First-principles data

reaction Si(SiH₃)₂(OH)-SiH₃ + HF₂⁻ (Si-Si cleavage, aqueous, Si cluster model), no further explicit waters, etchant at 1 mol/L, associative path by ωB97M-V/C-PCM//B3LYP-D4 (remark: this method missed its lab check; with so few waters the separated reactants lie too high, so the etchant seems too reactive) => Gibbs free energy of the reactant complex relative to the separated reactants at 25 °C 4.1 kJ/mol, ΔG at 25 °C from the separated reactants to the first transition state (Si–F bond formation with hydrogen transfer) 53.2 kJ/mol, Gibbs free energy change for forming the intermediate adduct from the separated reactants at 25 °C 18.6 kJ/mol, ΔG(25 °C) for separated reactants → TS2 (2 H transfers accompanying Si–Si cleavage) 57.4 kJ/mol, G_rel of the product complex (25 °C, reference: infinitely separated reactants) -109.0 kJ/mol
F⁻-promoted hydrolytic cleavage of the Si–N bond of SiF₃-NHSiH₃ (a cluster representing silicon nitride) in water, 1 M etchant, 3 more waters treated explicitly, associative channel by ωB97M-V/C-PCM//B3LYP-D4 (remark: this method missed its lab check) => Gibbs free energy of the reactant complex relative to the separated reactants at 25 °C 22.4 kJ/mol, relative Gibbs energy of TS1 (Si-F formation, 25 °C, separated reactants taken as zero) 26.4 kJ/mol, ΔG for forming the first intermediate, an adduct, from the separate reactants at 25 °C -34.9 kJ/mol, Gibbs free energy change ΔG on going from the separated reactants to the second TS (Si–O bond formation) at 25 °C -8.2 kJ/mol, Gibbs free energy of the second intermediate (adduct) relative to the separated reactants at 25 °C -11.4 kJ/mol, ΔG‡ of TS3 (step with 2 H transfers) with respect to the separated reactants at 25 °C 2.4 kJ/mol
aqueous cleavage of the Si-O bond of Si(C(CH3)3)(OH)2-OSiH3 (a cluster model of a low-k film or a silane's monolayer) by F⁻, 1 M etchant, 3 more waters treated explicitly, associative channel by ωB97M-V/SMD//B3LYP-D4 (remark: this method missed its lab check) => Gibbs free energy of the reactant complex relative to the separated reactants at 25 °C 20.1 kJ/mol, relative Gibbs energy of TS1 (Si-F formation, 25 °C, separated reactants taken as zero) 66.7 kJ/mol, Gibbs free energy change for forming the intermediate adduct from the separated reactants at 25 °C 48.9 kJ/mol, ΔG(isolated reactants → transition state 2) for cleavage of the Si–O bond at 25 °C 83.3 kJ/mol, G_rel of the product complex (25 °C, reference: infinitely separated reactants) 37.1 kJ/mol
the aqueous cleavage of the Si-O bond of Si(OH)2(O⁻)-OSiH3 (a cluster model of SiO2 in an alkali) by acid hydrolysis with H3O⁺, 3 further explicit waters, etchant at 1 mol/L, associative path by ωB97M-V/SMD//B3LYP-D4 (remark: this method missed its lab check) => Gibbs free energy of the reactant complex relative to the separated reactants at 25 °C -66.4 kJ/mol, relative Gibbs energy of TS1 (Si-O formation, 25 °C, separated reactants taken as zero) -21.4 kJ/mol, ΔG for forming the first intermediate, an adduct, from the separate reactants at 25 °C -22.3 kJ/mol, Gibbs free energy of the second intermediate (adduct) relative to the separated reactants at 25 °C 8.9 kJ/mol, G_rel of the product complex (25 °C, reference: infinitely separated reactants) -48.9 kJ/mol
reaction Si(OH)₃-SiH₃ + OH⁻ (Si-Si cleavage, aqueous, Si cluster model), no further explicit waters, etchant at 1 mol/L, associative path by ωB97M-V/SMD//B3LYP-D4 (remark: this method missed its lab check; with so few waters the separated reactants lie too high, so the etchant seems too reactive) => Gibbs free energy of the reactant complex relative to the separated reactants at 25 °C -55.7 kJ/mol, relative Gibbs energy of TS1 (Si-O formation, 25 °C, separated reactants taken as zero) -2.9 kJ/mol, ΔG for forming the first intermediate, an adduct, from the separate reactants at 25 °C -39.4 kJ/mol, Gibbs free energy of the second intermediate (bond cleaved, new group on the central atom) relative to the separated reactants at 25 °C -79.2 kJ/mol, G_rel of the 3rd TS (H transfer, T = 25 °C, zero at separated reactants) -70.2 kJ/mol, G_rel of the product complex (25 °C, reference: infinitely separated reactants) -150.6 kJ/mol
neutral aqueous hydrolysis of SiH₂F-H at the Si–H bond, associative pathway in pure water, 3 extra explicit H2O by PBE0-D3(BJ)/SMD//B3LYP-D4 (remark: this method missed its lab check) => Gibbs free energy of the reactant complex relative to the separated reactants at 25 °C 20.7 kJ/mol, ΔG for forming the first intermediate, an adduct, from the separate reactants at 25 °C 16.8 kJ/mol, Gibbs free energy of the second intermediate (adduct) relative to the separated reactants at 25 °C 56.8 kJ/mol, Gibbs energy of the third transition state relative to the separated reactants (Si-H breaks and H transfer, 25 °C) 61.8 kJ/mol, G_rel of the product complex (25 °C, reference: infinitely separated reactants) -64.9 kJ/mol
the aqueous cleavage of the Si-O bond of SiH2(OH)-OSiH3 (a cluster model of hydrogen silsesquioxane) by F⁻, 3 further explicit waters, etchant at 1 mol/L, associative path by ωB97M-V/C-PCM//B3LYP-D4 (remark: this method missed its lab check) => Gibbs free energy of the reactant complex relative to the separated reactants at 25 °C 21.6 kJ/mol, relative Gibbs energy of TS1 (Si-F formation, 25 °C, separated reactants taken as zero) 38.7 kJ/mol, Gibbs free energy change for forming the intermediate adduct from the separated reactants at 25 °C 15.7 kJ/mol, G_rel of the product complex (25 °C, reference: infinitely separated reactants) 32.9 kJ/mol
aqueous-phase Si–O bond cleavage by H2O in a Si(OSiH₃)(CH₃)₂-OSiH₃ cluster model of low-k organosilicate glass, associative pathway in pure water, 3 extra explicit H2O by r2SCAN-D4/SMD//B3LYP-D4 (remark: this method missed its lab check) => Gibbs free energy of the reactant complex relative to the separated reactants at 25 °C 22.1 kJ/mol, relative Gibbs energy of TS1 (Si-O formation, 25 °C, separated reactants taken as zero) 122.2 kJ/mol, ΔG for forming the first intermediate, an adduct, from the separate reactants at 25 °C 110.7 kJ/mol, Gibbs free energy of the second intermediate (adduct) relative to the separated reactants at 25 °C 118.1 kJ/mol, G_rel of the product complex (25 °C, reference: infinitely separated reactants) 29.3 kJ/mol
aqueous Ga(OH)₂(H₂O)-NHGa(OH)₂(H₂O) + NH₃ reaction (Ga–N cleavage, GaN cluster model), 3 additional explicit water molecules, 1 M etchant, pathway in which the metal first binds the incoming group by ωB97M-V/C-PCM//B3LYP-D4 (remark: this method missed its lab check; includes the metal's uptake of water; the metal may hold too few waters; forms with a further bridge, which can be much lower, were left out) => Gibbs free energy of the reactant complex relative to the separated reactants at 25 °C -26.3 kJ/mol, relative Gibbs energy of TS1 (Ga-N formation, 25 °C, separated reactants taken as zero) 14.5 kJ/mol, G_rel of the intermediate after coordination of a new non-water ligand to the metal and before bond cleavage (25 °C, reference: separated reactants) -15.1 kJ/mol, ΔG(isolated reactants → transition state 2) for cleavage of the Ga–N bond at 25 °C 28.2 kJ/mol, G_rel of the product complex (25 °C, reference: infinitely separated reactants) -28.1 kJ/mol
cleavage of the Ge–Si bond by aqueous F⁻ in the GeH(SiH₃)F-SiH₃ cluster model of SiGe, 1 M etchant, 3 more waters treated explicitly, associative channel by ωB97M-V/SMD//B3LYP-D4 (remark: this method missed its lab check) => Gibbs free energy of the reactant complex relative to the separated reactants at 25 °C 23.6 kJ/mol, relative Gibbs energy of TS1 (Ge-F formation, 25 °C, separated reactants taken as zero) 28.6 kJ/mol, ΔG for forming the first intermediate, an adduct, from the separate reactants at 25 °C 10.9 kJ/mol, Gibbs free energy of the second intermediate (bond cleaved, new group on the central atom) relative to the separated reactants at 25 °C 137.6 kJ/mol, G_rel of the 3rd TS (H transfer, T = 25 °C, zero at separated reactants) 143.3 kJ/mol, G_rel of the product complex (25 °C, reference: infinitely separated reactants) -4.1 kJ/mol
neutral aqueous hydrolysis of Si(OSiH₃)(OH)F–OSiH₃ (a cluster mimicking SiO₂) at the Si–O bond, associative pathway in pure water, 3 extra explicit H2O by PBE0-D3(BJ)/SMD//B3LYP-D4 (remark: this method missed its lab check) => Gibbs free energy of the reactant complex relative to the separated reactants at 25 °C 5.8 kJ/mol, relative Gibbs energy of TS1 (Si-O formation, 25 °C, separated reactants taken as zero) 42.5 kJ/mol, ΔG for forming the first intermediate, an adduct, from the separate reactants at 25 °C 33.4 kJ/mol, Gibbs free energy change from the isolated reactants to the second transition state (involving 3 H transfers) at 25 °C 55.7 kJ/mol, Gibbs free energy of the second intermediate (adduct) relative to the separated reactants at 25 °C 46.0 kJ/mol, Gibbs energy ΔG of the Si–O bond-breaking transition state TS3 at 25 °C referenced to infinitely separated reactants 55.7 kJ/mol
acidic Ge–O hydrolysis (cluster: GeCl₃-OGeH₃, model for: GeO₂, etchant: aq. H₃O⁺), 1 M etchant, 3 more waters treated explicitly, associative channel by r2SCAN-D4/SMD//B3LYP-D4 (remark: this method missed its lab check) => Gibbs free energy of the reactant complex relative to the separated reactants at 25 °C 35.8 kJ/mol, relative Gibbs energy of TS1 (Ge-O formation, 25 °C, separated reactants taken as zero) 61.2 kJ/mol, ΔG for forming the first intermediate, an adduct, from the separate reactants at 25 °C 56.4 kJ/mol, Gibbs free energy of the second intermediate (adduct) relative to the separated reactants at 25 °C 63.5 kJ/mol, ΔG(separated reactants → adduct IM3) at 25 °C 48.7 kJ/mol, relative Gibbs energy of TS4 (Ge-O bond breaking, 25 °C, separated reactants set to zero) 62.1 kJ/mol
aqueous reaction Si(NH₂)₂F-NHSiH₃ + F⁻ (Si–N cleavage, SiN_x cluster model), 1 M etchant, 4 more waters treated explicitly, associative channel by ωB97M-V/C-PCM//B3LYP-D4 (remark: this method missed its lab check) => Gibbs free energy of the reactant complex relative to the separated reactants at 25 °C 27.4 kJ/mol, ΔG at 25 °C from the separated reactants to the first transition state (Si–O bond formation with hydrogen transfer) 67.6 kJ/mol, ΔG for forming the first intermediate, an adduct, from the separate reactants at 25 °C 46.0 kJ/mol, Gibbs free energy change from the isolated reactants to the second transition state (involving 2 H transfers) at 25 °C 54.2 kJ/mol, Gibbs free energy of the second intermediate (adduct) relative to the separated reactants at 25 °C -18.0 kJ/mol, TS3 free energy referenced to the free reactants (Si-F bond making, 25 °C) 49.8 kJ/mol
aqueous Ga-N scission with OH⁻ as the etching species (Ga(OH)₂(H₂O)-NHGa(OH)₂(H₂O) cluster for GaN), microsolvated by 3 additional H2O, c(etchant) = 1 mol/L, bond hydrolysis by LC-ωPBE-D3(BJ)/SMD//B3LYP-D4 (remark: this method missed its lab check; includes the metal's uptake of water; the metal may hold too few waters; forms with a further bridge, which can be much lower, were left out) => Gibbs free energy of the reactant complex relative to the separated reactants at 25 °C -49.5 kJ/mol, Gibbs energy of activation Δ‡G from separated reactants (gallium–nitrogen bond cleavage, T = 25 °C) 17.7 kJ/mol, G_rel of the product complex (25 °C, reference: infinitely separated reactants) -53.0 kJ/mol
oxidation of the Si–Ge bond in the SiGe cluster model SiH₂(OH)-Ge(GeH₃)₃ by H₂O₂ in aqueous solution, reactants plus 3 explicit H2O, etchant conc. 1 M, multistep oxidative route by r2SCAN-D4/SMD//B3LYP-D4 (remark: this method missed its lab check) => Gibbs free energy of the reactant complex relative to the separated reactants at 25 °C 20.0 kJ/mol, ΔG for forming the first intermediate, an adduct, from the separate reactants at 25 °C 63.7 kJ/mol, Gibbs free energy of the second intermediate (adduct) relative to the separated reactants at 25 °C 38.6 kJ/mol, Gibbs energy of the third transition state relative to the separated reactants (Ge-O forms, Si-Ge breaks, O-O breaks and H transfer, 25 °C) 42.1 kJ/mol, G_rel of the product complex (25 °C, reference: infinitely separated reactants) -418.6 kJ/mol
aqueous cleavage of the Si-N bond of SiH2(NH2)-NHSiH3 (a cluster model of hydrogen-rich nitride or polysilazane) by F⁻, 1 M etchant, 3 more waters treated explicitly, associative channel by DLPNO-CCSD(T)/CBS//B3LYP-D4 plus ωB97M-V/SMD solvation (remark: this method missed its lab check) => Gibbs free energy of the reactant complex relative to the separated reactants at 25 °C 24.7 kJ/mol, relative Gibbs energy of TS1 (Si-F formation, 25 °C, separated reactants taken as zero) 50.6 kJ/mol, ΔG for forming the first intermediate, an adduct, from the separate reactants at 25 °C 35.7 kJ/mol, Gibbs free energy of the second transition state (H transfer) relative to the separated reactants at 25 °C 51.0 kJ/mol, Gibbs free energy of the second intermediate (adduct) relative to the separated reactants at 25 °C 33.6 kJ/mol, TS3 free energy referenced to the free reactants (Si-O bond making, 25 °C) 75.7 kJ/mol
etch reaction in which HF in water breaks the Zn-O bond of Zn(OH)(H₂O)₂-OIn(OH)₂(H₂O) (a cluster mimicking IGZO, ITO or another oxide of In, Ga, Zn or Sn), 3 additional explicit water molecules, 1 M etchant, pathway in which the metal first binds the incoming group by ωB97M-V/SMD//B3LYP-D4 (remark: this method missed its lab check; includes the metal's uptake of water; the metal may hold too few waters; forms with a further bridge, which can be much lower, were left out) => Gibbs free energy of the reactant complex relative to the separated reactants at 25 °C -18.7 kJ/mol, relative Gibbs energy of TS1 (Zn-F formation, 25 °C, separated reactants taken as zero) -11.6 kJ/mol, G_rel of the intermediate after coordination of a new non-water ligand to the metal and before bond cleavage (25 °C, reference: separated reactants) -39.2 kJ/mol, ΔG(isolated reactants → transition state 2) for cleavage of the Zn–O bond at 25 °C -3.6 kJ/mol, G_rel of the product complex (25 °C, reference: infinitely separated reactants) -14.4 kJ/mol
Ti-O cleavage reaction in the wet etch of Ti silicate by aqueous OH⁻ (model cluster Ti(OH)₃-OSi(OH)₃), microsolvated by 3 additional H2O, c(etchant) = 1 mol/L, bond hydrolysis by ωB97M-V/C-PCM//B3LYP-D4 (remark: this method missed its lab check; includes the metal's uptake of water; the metal may hold too few waters; forms with a further bridge, which can be much lower, were left out) => Gibbs free energy of the reactant complex relative to the separated reactants at 25 °C -66.3 kJ/mol, G_rel of the product complex (25 °C, reference: infinitely separated reactants) -39.1 kJ/mol
the aqueous cleavage of the Si-N bond of SiF3-NHSiH3 (a cluster model of silicon nitride) by HF2⁻, 3 further explicit waters, etchant at 1 mol/L, associative path by PBE0-D3(BJ)/SMD//B3LYP-D4 (remark: this method missed its lab check) => Gibbs free energy of the reactant complex relative to the separated reactants at 25 °C 22.6 kJ/mol, ΔG for forming the first intermediate, an adduct, from the separate reactants at 25 °C -16.5 kJ/mol, Gibbs free energy of the second intermediate (adduct) relative to the separated reactants at 25 °C -3.3 kJ/mol, TS3 free energy referenced to the free reactants (Si-O bond making, 25 °C) 4.2 kJ/mol, ΔG(separated reactants → adduct IM3) at 25 °C -43.6 kJ/mol, Gibbs free energy of TS4 (Si–N cleavage and H transfer) relative to the separated reactants at 25 °C -20.3 kJ/mol
aqueous cleavage of the Al-O bond of Al(OH)2(H2O)-OSi(OH)3 (a cluster model of a silicate of Al) by acetic acid, 3 additional explicit water molecules, 1 M etchant, pathway in which the metal first binds the incoming group by ωB97M-V/C-PCM//B3LYP-D4 (remark: this method missed its lab check; includes the metal's uptake of water; the metal may hold too few waters; forms with a further bridge, which can be much lower, were left out) => Gibbs free energy of the reactant complex relative to the separated reactants at 25 °C -17.4 kJ/mol, relative Gibbs energy of TS1 (Al-O formation, 25 °C, separated reactants taken as zero) -12.9 kJ/mol, Gibbs free energy of the first intermediate (bond intact, new non-water ligand on the metal) relative to the separated reactants at 25 °C -29.3 kJ/mol, Gibbs free energy of the second transition state (H transfer) relative to the separated reactants at 25 °C -6.5 kJ/mol, second-intermediate free energy referenced to the free reactants (bond not yet broken, entering group other than water bonded to the metal, 25 °C) -7.4 kJ/mol, Gibbs energy ΔG of the Al–O bond-breaking transition state TS3 at 25 °C referenced to infinitely separated reactants 10.8 kJ/mol
aqueous cleavage of the Ge-N bond of Ge(OH)3-NHGeH3 (a cluster model of germanium oxynitride) by acid hydrolysis with H3O⁺, 1 M etchant, 3 more waters treated explicitly, associative channel by ωB97M-V/C-PCM//B3LYP-D4 (remark: this method missed its lab check) => Gibbs free energy of the reactant complex relative to the separated reactants at 25 °C -0.6 kJ/mol, relative Gibbs energy of TS1 (Ge-O formation, 25 °C, separated reactants taken as zero) 5.2 kJ/mol, ΔG for forming the first intermediate, an adduct, from the separate reactants at 25 °C -11.9 kJ/mol, Gibbs free energy of the second intermediate (adduct) relative to the separated reactants at 25 °C 12.9 kJ/mol, free energy of TS3 with respect to the isolated reactants at 25 °C for Ge–N bond cleavage with 2 hydrogen transfers 42.6 kJ/mol, G_rel of the product complex (25 °C, reference: infinitely separated reactants) -37.0 kJ/mol
Si–Si bond cleavage by water in the Si cluster model Si(OH)₃-SiH₃ in the aqueous phase, associative pathway in pure water, 4 extra explicit H2O by PBE0-D3(BJ)/SMD//B3LYP-D4 (remark: this method missed its lab check) => Gibbs free energy of the reactant complex relative to the separated reactants at 25 °C 8.3 kJ/mol, Gibbs free energy change for forming the intermediate adduct from the separated reactants at 25 °C 56.6 kJ/mol, ΔG(25 °C) for separated reactants → TS2 (2 H transfers accompanying Si–Si cleavage) 88.6 kJ/mol, G_rel of the product complex (25 °C, reference: infinitely separated reactants) -81.7 kJ/mol
Si-N cleavage in SiH₂(NH₂)-NHSiH₃ (cluster model of H-rich nitride or polysilazane, water as reactant and solvent), associative pathway in pure water, 3 extra explicit H2O by ωB97M-V/C-PCM//B3LYP-D4 (remark: this method missed its lab check) => Gibbs free energy of the reactant complex relative to the separated reactants at 25 °C 22.3 kJ/mol, relative Gibbs energy of TS1 (Si-O formation, 25 °C, separated reactants taken as zero) 84.2 kJ/mol, ΔG for forming the first intermediate, an adduct, from the separate reactants at 25 °C -8.0 kJ/mol, Gibbs free energy of the second transition state (H transfer) relative to the separated reactants at 25 °C 34.2 kJ/mol, Gibbs free energy of the second intermediate (adduct) relative to the separated reactants at 25 °C 27.8 kJ/mol, ΔG(separated reactants → adduct IM3) at 25 °C 14.6 kJ/mol
the aqueous cleavage of the Si-O bond of Si(OH)2F-OSiH3 (a cluster model of SiO2) by water (helped by F⁻), 3 further explicit waters, etchant at 1 mol/L, associative path by ωB97M-V/C-PCM//B3LYP-D4 (remark: this method missed its lab check) => Gibbs free energy of the reactant complex relative to the separated reactants at 25 °C -3.0 kJ/mol, relative Gibbs energy of TS1 (Si-O formation, 25 °C, separated reactants taken as zero) 27.0 kJ/mol, ΔG for forming the first intermediate, an adduct, from the separate reactants at 25 °C 27.9 kJ/mol, Gibbs free energy of the second intermediate (adduct) relative to the separated reactants at 25 °C 26.5 kJ/mol, Gibbs free energy of TS3 (Si-O bond cleavage and H transfer) relative to the separated reactants at 25 °C 37.0 kJ/mol, G_rel of the product complex (25 °C, reference: infinitely separated reactants) 10.2 kJ/mol